Simulation summary

## MnFe3Ni in I4mm
PBEsol+DMFT results
theoretical E_g: 0.00 eV

## CsCuF3 in I4/mcm
WC results
theoretical E_g: 0.00 eV

## VHf2NbC4 in C2/m, (010) slab, d_slab = 7.9 Å
HSEsol results
theoretical E_g: 0.00 eV

## CoIrPt2Si2 in P-4m2
r2SCAN results
theoretical E_g: 0.00 eV

## Ba5ZnIn2 in Pbam, (010) surface, 21.2 Å film
r2SCAN+SOC results
theoretical E_g: 0.00 eV

## MgRuCoGe in F-43m, (110) slab, d_slab = 18.8 Å
HSE06 results
theoretical E_g: 0.00 eV

## V5RhPt4 in P4/mmm, (110) slab, d_slab = 5.7 Å
HSE12s results
theoretical E_g: 0.00 eV

## Ga5AlN3Sb3 in Cm, (010) slab, d_slab = 5.6 Å
HSE06 results
theoretical E_g: 1.35 eV

## Sc2Pt4AlSi in Amm2, (010) slab, d_slab = 7.1 Å
HSE06 results
theoretical E_g: 0.00 eV

## ordered SrBa1.5Ca0.5NSb in Fmmm
HSE06 results
theoretical E_g: 0.46 eV

## SrLaO4 in Cm, (010) slab, d_slab = 4.1 Å
BLYP results
theoretical E_g: 0.00 eV

## Hf3Te in I-4, (100) surface, 11.1 Å film
HSE06 results
theoretical E_g: 0.00 eV

## Cr2CuN in Pmmn
HSE06 results
theoretical E_g: 0.00 eV

## HfZr2Ru3Co3Al3 in Imm2
HISS results
theoretical E_g: 0.95 eV

## Pt2Ag in P-3m1, (0001) slab, d_slab = 14.0 Å
HSE06 results
theoretical E_g: 0.00 eV

## SrPdAl3, film with its surfaces parallel to the (100) planes, ≈13 Å thick, Al → Sn substitution at the outermost Al sites
HSE06 results
theoretical E_g: 0.00 eV